rVV10 gives tetragonal At4 Cd4 Cl3 F1 (I$\bar{4}$2m, no. 121) a mean atomic volume of 29.5 Å3/atom.